DFT results

We ran r2SCAN meta-GGA on hexagonal Sn1 Y1 Zn1 (P6₃/mmc) and found that its unit-cell edge length a is 4.452 Å and its cell parameter along the c axis is 16.18 Å. We ran r2SCAN meta-GGA on a Zr atom occupying a Sr lattice site in cubic SrTiO₃ (12.5% Zr-doped) (remark: doubtful: the cells may differ in a second way, such as a distortion that only some of them made, so their differences needn't come from the stated change) and found that its unit-cell edge length a is 3.895 Å, its mean distance between the dopant and its 12 nearest neighbours is 2.634 Å and its relative change in volume per atom is -0.882 %. When cubic Al1 In1 Sc1 Y1 (F4̄3m) is calculated with r2SCAN meta-GGA, the unit-cell edge length a is 7.156 Å. When monoclinic Ca2 Cu1 Ge2 (C2/m) is calculated with r2SCAN meta-GGA, the unit-cell edge length a is 10.55 Å, the lattice constant b is 4.353 Å and the cell parameter along the c axis is 10.54 Å. We ran r2SCAN meta-GGA on trigonal Ni2 Sb1 Te3 (P3̄m1) and found that its unit-cell edge length a is 7.721 Å and its cell parameter along the c axis is 5.302 Å. We ran r2SCAN meta-GGA on an Au atom occupying a Cd lattice site (site 1 of 2) in tetragonal Be1 Cd3 Te4 (I4̄2m) (1 of 15 replaced) and found that its unit-cell edge length a is 6.342 Å, its cell parameter along the c axis is 12.45 Å, its mean distance between the dopant and its 4 nearest neighbours is 2.760 Å and its relative change in volume per atom is -0.828 %. We ran HSE06 hybrid DFT on orthorhombic Cl1 K1 O1 Rb2 (Cmcm) and found that its unit-cell edge length a is 4.173 Å, its lattice constant b is 14.36 Å, its cell parameter along the c axis is 9.879 Å, its D_calc is 2.934 g cm⁻³, its mean nearest-neighbor separation is 2.807 Å and its minimum distance between any two atoms is 2.652 Å. We ran r2SCAN meta-GGA on TiNi3Si4 (Pmc21) and found that its unit-cell edge length a is 2.921 Å, its lattice constant b is 12.37 Å and its cell parameter along the c axis is 5.609 Å. We ran HSE06 hybrid DFT on a Ti atom occupying an In lattice site in tetragonal Ag2 B1 In1 Se4 (I4̄) (1 of 4 replaced) and found that its unit-cell edge length a is 5.900 Å, its cell parameter along the c axis is 10.71 Å, its mean distance between the dopant and its 4 nearest neighbours is 2.487 Å and its relative change in volume per atom is -1.077 %. We ran HSE06 hybrid DFT on cubic C3 Sc4 (I4̄3d) and found that its unit-cell edge length a is 7.205 Å. Experimentally, it has a = 7.207 Å (cubic, anti-Th3P4 type, carbon-rich side, in equilibrium with higher carbide, diffraction). We ran r2SCAN meta-GGA on an In atom occupying a Ge lattice site in lithium niobate-type ZnGeO₃ (1 of 8 replaced) and found that its unit-cell edge length a is 5.051 Å, its cell parameter along the c axis is 13.33 Å, its mean distance between the dopant and its 6 nearest neighbours is 2.117 Å and its relative change in volume per atom is 3.549 %. We ran r2SCAN meta-GGA on monoclinic Al1 Ga1 N1 P1 (Cm) and found that its unit-cell edge length a is 13.12 Å, its lattice constant b is 3.494 Å and its cell parameter along the c axis is 8.229 Å. We ran r2SCAN meta-GGA on an In atom occupying a Hg lattice site (site 2 of 2) in trigonal Hg2 Mg1 Te6 Zn3 (P3m1) (1 of 8 replaced) and found that its unit-cell edge length a is 4.469 Å, its cell parameter along the c axis is 22.12 Å, its mean distance between the dopant and its 4 nearest neighbours is 2.835 Å and its relative change in volume per atom is 0.585 %. When orthorhombic Ca2 Ir1 O4 (Cmmm) is calculated with r2SCAN meta-GGA, the unit-cell edge length a is 6.763 Å, the lattice constant b is 9.108 Å and the cell parameter along the c axis is 3.243 Å. When a vanadium atom occupying a Zr lattice site in rhombohedral Se8 Ti1 Zr3 (R3̄m) (1 of 6 replaced) is calculated with r2SCAN+D3(BJ), the unit-cell edge length a is 7.370 Å, the cell parameter along the c axis is 18.87 Å, the mean distance between the dopant and its 6 nearest neighbours is 2.564 Å and the relative change in volume per atom is -2.647 %. When orthorhombic Hf2 In1 Zn3 (Fmmm) is calculated with r2SCAN meta-GGA, the unit-cell edge length a is 6.321 Å, the lattice constant b is 8.830 Å and the cell parameter along the c axis is 15.29 Å.